DFT results

| compound | symmetry | method | result |
|---|---|---|---|
| AgBr2Cl | P21/m | DFT (r2SCAN) | mass density 4.47 g/cc; cohesive energy (E_coh) 2.01 eV atom⁻¹ |
| cubic Cs₃AsS₄ | I4̄3m | AFQMC on cohesion (with the RPA's size correction) | auxiliary-field QMC cohesive energy E_coh 3.21 eV atom⁻¹; correlation fraction of the cohesive energy (E_coh^corr/E_coh) 44 % |
| orthorhombic BaPd₅Si₂ | Immm | DFT (r2SCAN) | K0 95 GPa |
| cubic LiBe₄Al | F4̄3m | DFT (r2SCAN) | volume 9.9 Å^3/atom |